Calculated properties

| Compound | Case | Method | Remark | Result |
|---|---|---|---|---|
| the reaction Ru(CH2CHCHCH)(PhEt)* → Ru(PhEt)* + CH2CHCHCH* on Ru(10-11) | PhEt: ethylbenzene | harmonic transition-state theory on RPBE//rev-vdW-DF2 | the saddle has no imaginary mode on a rigid slab; the barrier may be too low, as DFT didn't follow the whole path | lg(k$_{fwd}$/s⁻¹) at 200 °C 9.2; lg(k$_{fwd}$/s⁻¹) at 300 °C 9.9; lg(k$_{fwd}$/s⁻¹) at 400 °C 10.4; log10 of the reverse rate coefficient in s⁻¹ per surface site at 300 °C, for unit coverages of the reacting species 2.2 |
| conversion of surface-bound N(CH$_3$)$_2$ and HCOOH into surface-bound HN(CH$_3$)$_2$ and HCOO on Mo(111) | - | harmonic transition-state theory on r2SCAN+rVV10//rev-vdW-DF2 | the same calculation in rev-vdW-DF2 missed its lab check on barriers | log10 of the forward rate constant in s⁻¹ at 200 °C, per site at unit coverages 7.6; log10 of the forward rate constant in s⁻¹ at 300 °C, per site at unit coverages 8.4; log10 of the forward rate constant in s⁻¹ at 400 °C, per site at unit coverages 9.0; log10 of the reverse rate coefficient in s⁻¹ per surface site at 300 °C, for unit coverages of the reacting species 5.0 |